{"formula": "amorphous In-Zn-O with In:Zn = 5:1", "case": "O atom (bonded to 3 In; to 2 In and 1 Zn without the defect; 3.43 Å from the defect) at an O vacancy (charge +2; the missing O was bonded to 4 In; nearest metals In at 1.8 Å, In at 2.4 Å, In at 2.9 Å, In at 3.0 Å and Zn at 3.2 Å)", "xc": "LAK on r2SCAN geometries", "remark": "such values missed their lab check; a learned potential made the glass", "oxygen-17 quadrupolar coupling C_Q [MHz]": 3.61}
{"formula": "charge-compensated Y/Si co-doped polar orthorhombic ZrO₂ (Pca2_1) with Y on 12.5% and Si on 6.25% of cation sites and vacancies on 3.12% of O sites", "case": "cell and ions relaxed to zero stress, single Zr₂₆Y₄Si₂O₆₂ SQS cell", "xc": "GGA-PBEsol", "tr(ε^S)/3 (static, relative)": 31.7, "ε_11^S (static, a = long axis)": 23.1, "κ along b (static, fixed strain)": 28.7, "ε_33^S (static, polar axis c)": 43.4}